DFT results

Crystal; Symmetry; Case; Method; Remark; Result
PtSnS4; P2/m; -; PBEsol; -; bulk modulus 93 GPa
Zr4W; I4/m; -; HSEsol; -; mean atomic volume 21 Å3/atom
SbS2; C2/m; +1% biaxial strain in the (001) plane, other dimensions held; DD-r2SCANH; -; theoretical smallest valence-to-conduction band gap at the same k-point 1.409 eV
SnNi2Sb; P-6m2; -; TM; -; mean atomic volume 17 Å3/atom
Si3C; Imm2; -1.5% biaxial strain in the (001) plane; r2SCAN; -; theoretical bandgap 0.0 eV
IrRuCo2Sc2; C2/m; -; HSE06; doubtful: the reference from which the result counts may be unsound; energy of mixing ΔE_mix (reference states: Sc2Ru3Ir and Sc2Co3Ir, both in space group R-3m) -380.3 meV/atom
ordered Cs1.5Rb0.5N3I; P4; -; rMS-RPBEl; -; mean atomic volume 35 Å3/atom
RhTa; P4/mmm; -; SG4; without LO-TO splitting; top zone-centre optical mode 202 cm⁻¹
Au3Rb2KCs3Cl3; Cm; -; PBEsol; -; mean atomic volume 39 Å3/atom
In4AgAu; P4/mmm; -; PBEsol; without LO-TO splitting; top zone-centre optical mode 151 cm⁻¹
Cr3Si-type PtTa3; -; -; BEEF-vdW; -; mean atomic volume 18 Å3/atom
CdLi2I4; P-42m; (001)-plane biaxial strain: -1.2%; PBEsol; -; theoretical smallest valence-to-conduction band gap at the same k-point 2.466 eV
VTiSi2C4; Pm; -; PET-MAD-S 1.6 (machine-learned potential); -; formation energy -0.2 eV/atom
GaScY2N; P4/mmm; -; r2SCAN+SOC; -; mean atomic volume 20 Å3/atom
AlZnSc2; P4/mmm; (110)-plane biaxial strain: +2%; r2SCAN; -; mean atomic volume 19 Å3/atom
In3CuP2Se2; P-4m2; -; r2SCAN+rVV10; doubtful: the gap is so narrow that the bands may be inverted; CBM effective mass 0.04 m0
Sc2Se2Te; R3m; -; HISS; -; theoretical bandgap 1.3 eV
B5As2Sb3; Imm2; -; GAM; -; mean atomic volume 16 Å3/atom
ZnCaPH; R-3m; -; SevenNet-l3i5 (machine-learned potential); -; "C44 33.27 GPa; ν_H 0.246; polycrystalline P-wave velocity 5.712 km s⁻¹; S-wave velocity of the polycrystalline material 3.316 km s⁻¹; Θ_D (elastic) 425.6 K"
AuAgBa2As2; P-6m2; -; PBEsol; -; formation energy -0.9 eV/atom
SrCdSn; P63mc; -; HSE06; -; "C33 48.43 GPa; C44 38.24 GPa; ν_H 0.198; polycrystalline P-wave velocity 3.648 km s⁻¹; S-wave velocity of the polycrystalline material 2.238 km s⁻¹; Θ_D (elastic) 238.6 K"
Ga3AlP2Bi2; R3m; -; PET-OMat-S (machine-learned potential); -; bulk modulus 48 GPa
GaSb2BAs4; P3m1; -; rev-vdW-DF2; -; mean density of states in a window of roughly ±0.2 eV centred on E_F 0.404 states/eV per atom
InAu2Sb; Pm; +1.5% uniaxial strain along [010], other dimensions held; vdW-DF3-opt1; -; "mean density of states in a window of roughly ±0.2 eV centred on E_F 0.407 states/eV per atom; mean Fermi velocity ⟨v_F⟩ 8.905 10⁵ m/s"